First-principles data

With PBE, we obtain for RbGeBr3 (space group #221) (same cell size and shape as RbSnBr3) a polycrystalline Poisson's ratio ν (Hill average) of 0.206, a polycrystalline longitudinal elastic wave velocity v_l of 2.463 km s⁻¹, a polycrystalline transverse sound velocity of 1.500 km s⁻¹ and a Debye temperature derived from elastic moduli of 143.4 K.

With rVV10, we obtain for TaTi3C4 (space group Pm-3m) a polycrystalline Poisson's ratio ν (Hill average) of 0.205, a polycrystalline longitudinal elastic wave velocity v_l of 8.470 km s⁻¹, a polycrystalline transverse sound velocity of 5.158 km s⁻¹ and a Debye temperature derived from elastic moduli of 771.5 K.